Simulation summary

## In2NbVO8 in P2
r2SCAN meta-GGA results
formation energy from the elements: -2.40 eV atom⁻¹

## Ca2Ag3La in P4/mmm
r2SCAN meta-GGA results
ρλ along the c-axis: 15.26 10⁻¹⁶ Ω m²